Calculated properties

compound	symmetry	case	method	remark	a_iso(⁴⁵Sc) [MHz]	anisotropic hyperfine constant b of ⁴⁵Sc (A∥ = a + 2b) [MHz]
wurtzite GaN	P63mc	Sc on Ga's site next to a vacancy of Ga, charge 0, spin 3/2, about Cs symmetry, nucleus: Sc with 4 N at 1.99 to 2.11 Å, part of the defect, 4.63 Å from the atom with the most spin	DD-PBE0 on HSE06 geometries	transition-metal guests' couplings missed their lab check	-0.01	0.98
MgO	Fm-3m	Sc on Mg's site next to Ti on Mg's site, charge +1, spin 1, about C2v symmetry, nucleus: Sc with 6 O at 2.10 to 2.13 Å, part of the defect, 2.88 Å from the atom with the most spin	r2SCAN on HSE06 geometries	transition-metal guests' couplings missed their lab check	-11.6	-3.51
3C-SiC	-	Sc_Si, 3C polytype, charge 0, spin 1/2, about C3v symmetry, nucleus: Sc with 4 C at 2.10 to 2.17 Å, part of the defect, 2.17 Å from the atom with the most spin	HSE06	transition-metal guests' couplings missed their lab check	47.2	32.3